Simulation summary

| compound | space group | system | functional | remark | result |
|---|---|---|---|---|---|
| hP12-WB2 | P63/mmc | neutral B vacancy (site 3 of 3), 48-atom cell | DFT-r2SCAN | - | mean radial displacement of the defect's first coordination shell (positive outward) -0.083 Å; maximum host-atom displacement 0.083 Å |
| Ba3Hf2SnO9 | P-3m1 | neutral Ba vacancy (site 2 of 2), 30-atom cell | DFT-PBE | - | mean radial displacement of the defect's first coordination shell (positive outward) 0.044 Å; maximum host-atom displacement 0.089 Å |
| NiS | P42/mmc | neutral S vacancy, 32-atom cell | DFT-PBE | - | mean radial displacement of the defect's first coordination shell (positive outward) 0.004 Å; maximum host-atom displacement 0.061 Å |
| CaPdPb | P-62m | neutral Pd vacancy (next to 3 Ca and 6 Pb), 27-atom cell | DFT-r2SCAN | - | mean radial displacement of the defect's first coordination shell (positive outward) -0.034 Å; maximum host-atom displacement 0.158 Å |
| Al4GaP5 | Cm | neutral gallium on the aluminum site (Ga_Al) (site 3 of 4), calculated in a cell of 30 atoms | DFT-PBE | - | mean radial displacement of the defect's first coordination shell (positive outward) 0.006 Å; maximum host-atom displacement 0.007 Å |
| PdTa2S6 | C2/m | neutral sulfur vacancy defect (v_S) (site 1 of 3), calculated in a cell of 27 atoms | PBE+D3(BJ) | - | mean radial displacement of the defect's first coordination shell (positive outward) 0.139 Å; maximum host-atom displacement 0.264 Å |
| Al2CuAg | P2/m | neutral silver vacancy defect (v_Ag), calculated in a cell of 32 atoms | DFT-PBE | - | mean radial displacement of the defect's first coordination shell (positive outward) -0.052 Å; maximum host-atom displacement 0.092 Å |
| Mo2W2Se7Te | P3m1 | neutral tungsten on the molybdenum site (W_Mo) (site 1 of 2), calculated in a cell of 36 atoms | PBE+D3(BJ) | - | mean radial displacement of the defect's first coordination shell (positive outward) 0.002 Å; maximum host-atom displacement 0.004 Å |
| Ge3SiO8 | P2 | neutral germanium vacancy defect (v_Ge) (site 2 of 3), calculated in a cell of 24 atoms | DFT-PBEsol | - | mean radial displacement of the defect's first coordination shell (positive outward) 0.066 Å; maximum host-atom displacement 0.178 Å |
| Ge3Si3N8 | Pm | neutral silicon vacancy defect (v_Si) (site 1 of 3), calculated in a cell of 28 atoms | DFT-PBEsol | - | mean radial displacement of the defect's first coordination shell (positive outward) 0.026 Å; maximum host-atom displacement 0.186 Å |
| AgNaCl2 | P2/m | neutral silver vacancy defect (v_Ag) (site 2 of 2), calculated in a cell of 24 atoms | DFT-PBE | - | mean radial displacement of the defect's first coordination shell (positive outward) 0.091 Å; maximum host-atom displacement 0.352 Å |
| AlGaIn2O6 | R3 | neutral oxygen vacancy defect (v_O) (site 2 of 2), calculated in a cell of 40 atoms | DFT-PBEsol | - | mean radial displacement of the defect's first coordination shell (positive outward) -0.032 Å; maximum host-atom displacement 0.394 Å |
| GeSi5N8 | I-4 | neutral germanium on the silicon site (Ge_Si) (site 1 of 2), calculated in a cell of 56 atoms | DFT-r2SCAN | - | mean radial displacement of the defect's first coordination shell (positive outward) 0.087 Å; maximum host-atom displacement 0.090 Å |
| LiAgCl2 | P3m1 | neutral Cl-on-Li antisite, 36-atom cell | DFT-PBE | - | mean radial displacement of the defect's first coordination shell (positive outward) 0.283 Å; maximum host-atom displacement 1.087 Å |
| NaCs2AsO4 | P21/m | neutral sodium vacancy defect (v_Na), calculated in a cell of 32 atoms | DFT-PBEsol | - | mean radial displacement of the defect's first coordination shell (positive outward) 0.120 Å; maximum host-atom displacement 0.466 Å |
| elpasolite AgCs2SbCl6 | - | neutral chlorine vacancy defect (v_Cl), calculated in a cell of 30 atoms | DFT-PBEsol | - | mean radial displacement of the defect's first coordination shell (positive outward) -0.043 Å; maximum host-atom displacement 0.338 Å |
| GaIn3PSb3 | Amm2 | neutral phosphorus vacancy defect (v_P), calculated in a cell of 32 atoms | DFT-r2SCAN | - | mean radial displacement of the defect's first coordination shell (positive outward) -0.242 Å; maximum host-atom displacement 0.518 Å |
| Sn3GeO8 | Cmmm | neutral oxygen vacancy defect (v_O) (site 2 of 3), calculated in a cell of 24 atoms | DFT-PBEsol | - | mean radial displacement of the defect's first coordination shell (positive outward) -0.154 Å; maximum host-atom displacement 0.620 Å |
| cubic MgRbF3 | - | neutral rubidium vacancy defect (v_Rb), calculated in a cell of 40 atoms | DFT-r2SCAN | - | mean radial displacement of the defect's first coordination shell (positive outward) 0.040 Å; maximum host-atom displacement 0.050 Å |
| Zn2CdO3 | P3m1 | neutral zinc vacancy defect (v_Zn) (site 3 of 4), calculated in a cell of 48 atoms | DFT-PBEsol | - | mean radial displacement of the defect's first coordination shell (positive outward) 0.170 Å; maximum host-atom displacement 0.181 Å |
| Hg2Zn3S5 | Cm | neutral Hg vacancy (site 1 of 2), 30-atom cell | DFT-PBEsol | - | mean radial displacement of the defect's first coordination shell (positive outward) -0.280 Å; maximum host-atom displacement 0.375 Å |
| WZrSeTe3 | P3m1 | neutral Te vacancy (site 3 of 3), 24-atom cell | rev-vdW-DF2 | - | mean radial displacement of the defect's first coordination shell (positive outward) -0.156 Å; maximum host-atom displacement 0.190 Å |
| GeS | R3m | neutral sulfur vacancy defect (v_S), calculated in a cell of 32 atoms | DFT-PBEsol | - | mean radial displacement of the defect's first coordination shell (positive outward) -0.152 Å; maximum host-atom displacement 0.446 Å |
| TaLaBa2O6 | Pm | neutral lanthanum on the barium site (La_Ba), calculated in a cell of 30 atoms | DFT-r2SCAN | - | mean radial displacement of the defect's first coordination shell (positive outward) -0.155 Å; maximum host-atom displacement 0.730 Å |
| RbCsGeF6 | F-43m | neutral cesium vacancy defect (v_Cs), calculated in a cell of 36 atoms | DFT-PBE | - | mean radial displacement of the defect's first coordination shell (positive outward) 0.060 Å; maximum host-atom displacement 0.062 Å |
| Zr2Al4C5 | R-3m | neutral carbon vacancy defect (v_C) (next to 3 Al and 3 Zr), calculated in a cell of 33 atoms | DFT-PBEsol | - | mean radial displacement of the defect's first coordination shell (positive outward) 0.134 Å; maximum host-atom displacement 0.159 Å |
| rock-salt SnSe | - | neutral selenium vacancy defect (v_Se), calculated in a cell of 32 atoms | DFT-PBE | - | mean radial displacement of the defect's first coordination shell (positive outward) -0.193 Å; maximum host-atom displacement 0.509 Å |
| SnInAu2Sb2 | R3m | neutral gold on the tin site (Au_Sn), calculated in a cell of 24 atoms | DFT-PBE | - | mean radial displacement of the defect's first coordination shell (positive outward) -0.045 Å; maximum host-atom displacement 0.147 Å |
| AlSc3N4 | P-43m | neutral aluminum on the scandium site (Al_Sc), calculated in a cell of 32 atoms | DFT-r2SCAN | - | mean radial displacement of the defect's first coordination shell (positive outward) -0.152 Å; maximum host-atom displacement 0.152 Å |
| Be2CsBO3F2 | R32 | neutral fluorine vacancy defect (v_F), calculated in a cell of 36 atoms | DFT-PBEsol | - | mean radial displacement of the defect's first coordination shell (positive outward) 0.061 Å; maximum host-atom displacement 0.061 Å |
| Ca2Pt3O8 | R-3m | neutral O vacancy (4-fold site), 26-atom cell | DFT (LDA) | doubtful: the result may have an error that comes from the set-up or the analysis | mean radial displacement of the defect's first coordination shell (positive outward) -0.115 Å |
| shandite-type Pb2Rh3Se2 | - | neutral lead vacancy defect (v_Pb) (8-fold site), calculated in a cell of 28 atoms | DFT-PBEsol | - | mean radial displacement of the defect's first coordination shell (positive outward) 0.072 Å; maximum host-atom displacement 0.096 Å |